Calculated properties

At the PBEsol level, AlGa4P5 in R3m shows an electron effective mass m* of 0.38 mₑ.
According to PBE, O6PbSc2Sr in R32 has an electron effective mass m* of 0.31 mₑ.
At the r2SCAN level, H2KN in I-4 (pressurized to 2 GPa) shows an electron effective mass m* of 0.54 mₑ.
According to optB88-vdW, tantalum(V) oxide (Ta2O5) in Pmm2 (ε_[010] = +1.5%, uniaxial) has an electron effective mass m* of 0.57 mₑ.